Simulation summary

- Cu6AuZn5 (Immm): r2SCAN ρλ figure of merit along the worst transport axis 10.4 ×10⁻¹⁶ Ω m²
- NaSn2Cl5 (Pnnm): r²SCAN+rVV10 bulk modulus K 18 GPa
- C18H12Br2F4N2 (P-1): r²SCAN+rVV10 magnitude of CQ(Br) 638 MHz, maximum bromine nuclear quadrupole resonance (NQR) frequency 319 MHz
- BaSr12 (I4/m): r2SCAN cell volume per atom 58.1 Å3/atom
- Ni2InSi (P63/mmc): r2SCAN Fermi-level DOS projected onto Ni 3d orbitals (per eV per Ni atom) 0.25, Fermi-level DOS projected onto In 5s orbitals (per eV per In atom) 0.021, Fermi-level DOS projected onto In 5p orbitals (per eV per In atom) 0.14, Fermi-level DOS projected onto Si 3p orbitals (per eV per Si atom) 0.24
- CuAuIn2Se4 (I-42m): HSE06 theoretical lowest direct bandgap 0.23 eV, theoretical band gap with SOC 0.17 eV, theoretical minimum direct band gap with spin-orbit coupling 0.17 eV
- Sc2SeS (R-3m): r2SCAN position of the reflectivity dip 420 nm, reflectance at the local minimum of the reflection spectrum 9 %
- SrRhPdAs2 (I-4m2): r2SCAN mean Bader charge on strontium atoms 1.43 e, mean Bader charge on rhodium atoms -0.37 e, mean Bader charge on palladium atoms -0.32 e, mean Bader charge on arsenic atoms -0.37 e
- CsK2(O2)3 (P6/mmm): r2SCAN hull distance 49 meV per atom, cohesive energy 3.06 eV atom⁻¹, theoretical density 2.97 g/cm^3
- Na4Zr2Ge3O12 (R-3c): r2SCAN me* (∥ ab) 0.49 m₀, electron m* (∥ c) 0.53 m₀
- ScHf3Zn8 (P3m1): r2SCAN avg. Bader vol. (Sc) 12.0 Å³, avg. Bader vol. (Hf) 17.3 Å³, avg. Bader vol. (Zn) 16.4 Å³
- AgInGa4 (C2/m): r2SCAN avg. Bader vol. (Ag) 20.0 Å³, avg. Bader vol. (In) 23.3 Å³, avg. Bader vol. (Ga) 18.5 Å³
- BaPuPt2As2 (P-3m1): r2SCAN nearest-neighbour Pt–As distance 2.50 angstrom, nearest-neighbour Pu–Pt distance 3.13 angstrom, nearest-neighbour Ba–As distance 3.45 angstrom
- C16H10Se4 (P21/c): r2SCAN band gap Eg neglecting spin-orbit coupling (r2SCAN) 1.05 eV
- Y2SnI2 (R-3m): r²SCAN+rVV10 shifted to the HSE06 gap theoretical optical absorption onset relative to Eg 0.58 eV, direct absorption onset at α = 10 μm⁻¹ 0.90 eV, direct absorption coefficient at 589 nm 20 per μm, ideal solar cell efficiency for a 0.5 μm thick absorber with direct absorption only 3.9 %
- VRu2Zn (Cmcm): r2SCAN interband imaginary permittivity ε″ at 0.5 eV 47, interband imaginary permittivity ε″ at 0.75 eV 39, interband imaginary permittivity ε″ at 1 eV 33, interband imaginary permittivity ε″ at 1.25 eV 36, interband imaginary permittivity ε″ at 1.5 eV 53, interband imaginary permittivity ε″ at 2 eV 47